First-principles data

Q: What does GGA-PBEsol give for rhombohedral Hf$_{2}$PtNiSi$_{2}$ in R3m?
A: The Debye characteristic temperature from elastic data is 346.5 K.

Task: estimate the GGA-PBEsol result for orthorhombic CaMgCu in Pbcm.
Answer: Debye characteristic temperature from elastic data 310.5 K

Q: What does MACE-MPA-0+D3(BJ) (machine-learned potential) give for tetragonal Cs$_{2}$MgBr$_{2}$Cl$_{2}$ in I4/mmm?
A: The Debye characteristic temperature from elastic data is 158.1 K.

Task: estimate the SevenNet-l3i5 (machine-learned potential) result for cubic Zn$_{3}$CuO$_{4}$ in Pm$\bar{3}$m.
Answer: Debye characteristic temperature from elastic data 442.7 K

Q: What does PET-MAD-S 1.6+D3(BJ) (machine-learned potential) give for orthorhombic In$_{3}$Al$_{2}$As$_{3}$Sb$_{2}$ in Imm2?
A: The Debye characteristic temperature from elastic data is 249.6 K.

Q: What does GGA-PBEsol give for triclinic TiRhPtPd in P$\bar{1}$?
A: The Debye characteristic temperature from elastic data is 417.4 K.

Q: What does GGA-PBEsol give for LaAuZn2Si in Imm2?
A: The Debye characteristic temperature from elastic data is 291.6 K.

Task: estimate the GGA-PBEsol result for rhombohedral MgPtO$_{3}$ in R3c.
Answer: Debye characteristic temperature from elastic data 492.2 K

Q: What does GGA-PBEsol give for orthorhombic La$_{3}$AlO in Cmcm?
A: The Debye characteristic temperature from elastic data is 245.8 K.

Q: What does GGA-PBEsol give for tetragonal Ru$_{2}$CoNi$_{2}$Al$_{5}$ in P4/mmm?
A: The Debye characteristic temperature from elastic data is 560.3 K.

Q: What does PET-OMat-S (machine-learned potential) give for tetragonal Zr$_{2}$Ti$_{2}$CuAg in P4mm?
A: The Debye characteristic temperature from elastic data is 284.9 K.

Q: What does GGA-PBEsol give for tetragonal Au$_{2}$CuIn in I4/mmm?
A: The Debye characteristic temperature from elastic data is 155.0 K.

Task: estimate the GGA-PBEsol result for rhombohedral WSiC$_{2}$ in R3m.
Answer: Debye characteristic temperature from elastic data 540.3 K

Task: estimate the HSE result for LiFeHfTiO6 in R3.
Answer: Debye characteristic temperature from elastic data 500.1 K

Task: estimate the r²SCAN result for Cs2AsPS6 in Imm2.
Answer: Debye characteristic temperature from elastic data 135.3 K

Q: What does GGA-PBEsol give for orthorhombic ScWO$_{4}$ in Cmmm?
A: The Debye characteristic temperature from elastic data is 522.6 K.